Calculated properties

Q: What does PBE give for ordered Sn₀.₀₆₂₅Ge₀.₀₆₂₅Si₀.₈₇₅ in P4̄2m ((001) biaxial strain, ε = -1.6%)?
A: The lattice constant a is 5.466 Å, the lattice constant c is 11.24 Å, the density is 2.891 g/cm³, the mean distance to the nearest neighbour is 2.376 Å, the shortest distance from Si to its first shell of neighbours is 2.359 Å and the longest distance from Si to its first shell of neighbours is 2.534 Å.

Task: estimate the PBEsol result for K2LuAgI6 in Fm-3m.
Answer: lattice constant a 11.72 Å, density 4.631 g/cm³ and mean distance to the nearest neighbour 3.169 Å

Q: What does PBE give for SiGe in Pm?
A: The lattice constant a is 6.522 Å, the lattice constant b is 3.953 Å, the lattice constant c is 6.846 Å, the density is 3.790 g/cm³, the mean distance to the nearest neighbour is 2.410 Å and the β of the conventional cell is 90.03 °.

Task: estimate the r2SCAN result for In₂GaAs₃ in P3m1.
Answer: lattice constant a 4.217 Å, lattice constant c 10.36 Å, density 5.455 g/cm³ and mean distance to the nearest neighbour 2.547 Å

Task: estimate the PBE result for Sc₂InAlGaN₅ in Cm ((001) biaxial strain, ε = +1.5%).
Answer: lattice constant a 10.43 Å, lattice constant b 3.159 Å, lattice constant c 7.708 Å, density 5.517 g/cm³, mean distance to the nearest neighbour 2.119 Å and shortest distance from Ga to its first shell of neighbours 2.032 Å

Q: What does r2SCAN give for VCuBr₂F in P2/m (P = 10 GPa)?
A: The lattice constant a is 3.891 Å, the lattice constant b is 3.429 Å, the lattice constant c is 6.844 Å, the density is 5.541 g/cm³, the mean distance to the nearest neighbour is 2.265 Å and the shortest distance from Cu to its first shell of neighbours is 2.477 Å.

Task: estimate the PBEsol result for Ta₂Ru₂Ni₃Si₈ in R3m ((0001) biaxial strain, ε = +1%).
Answer: lattice constant a 3.916 Å, lattice constant c 49.90 Å, density 7.254 g/cm³, mean distance to the nearest neighbour 2.396 Å, shortest distance from Si to its first shell of neighbours 2.334 Å and longest distance from Si to its first shell of neighbours 2.956 Å

Q: What does r2SCAN give for Pb2Sn4SSe5 in Cm?
A: The lattice constant a is 22.11 Å, the lattice constant b is 4.265 Å, the lattice constant c is 7.560 Å, the density is 6.492 g/cm³, the mean distance to the nearest neighbour is 2.861 Å and the β of the conventional cell is 109.2 °.